Simulation summary

Within PET-MAD, in a cluster expansion on structures that the potential relaxed and DFT didn't, LuOs2Si2 (I4/mmm) (pair: Os Si) is found to have a cluster-expansion antisite content at 1000 K based on a machine-learning force field of 0.0 % and an E_ord (MLIP-CE) of 322 meV/atom.